DFT results

| compound | symmetry | method | bulk modulus [GPa] |
|---|---|---|---|
| marcasite-type FeP2 | Pnnm, #58 | r²SCAN+rVV10 | 193 |